Simulation summary

[ωB97M-V//ωB97X-D3(BJ)] dissociation of SbHBr2⁻ into SbHBr⁻ and Br in the gas phase (remark: not checked against measurements): dissociation energy at 0 K = 2.90 eV
[ωB97M-V//ωB97X-D3(BJ)] gas-phase dissociation AuCl(PMe3)⁻ (in loosely held pieces) → AuCl⁻ + PMe3 (remark: not checked against measurements; the ion is at best metastable; a dipole-bound anion wouldn't show in this basis): dissociation energy at 0 K = 0.39 eV
[ωB97M-V//ωB97X-D3(BJ)] the gas-phase dissociation PO2Br⁻ → POBr + O⁻ (remark: not checked against measurements): dissociation energy at 0 K = 5.59 eV
[ωB97M-V//ωB97X-D3(BJ)] the gas-phase dissociation TaCl4(dmp)⁺ → TaCl3(dmp)⁺ + Cl, dmp: 3-dimethylaminopropyl (remark: not checked against measurements; the ion is at best metastable): dissociation energy at 0 K = 1.63 eV
[ωB97M-V//ωB97X-D3(BJ)] the gas-phase dissociation Rh(EtCp)(cod)⁺ → Rh(cod) + EtCp⁺, cod: 1,5-cyclooctadiene (remark: not checked against measurements; a ground state's spin is unsure): dissociation energy at 0 K = 5.51 eV
[ωB97M-V//ωB97X-D3(BJ)] the gas-phase dissociation Sb(SiH3)3⁻ → Sb(SiH3)2⁻ + SiH3 (remark: not checked against measurements): dissociation energy at 0 K = 0.75 eV
[ωB97M-V//ωB97X-D3(BJ)] gas-phase dissociation Ta(NtBu)F⁻ → Ta(NtBu) + F⁻ (remark: not checked against measurements): dissociation energy at 0 K = 4.16 eV
[ωB97M-V//ωB97X-D3(BJ)] the gas-phase dissociation Bi(SH)3⁻ → Bi(SH)2⁻ + SH (remark: not checked against measurements): dissociation energy at 0 K = 1.77 eV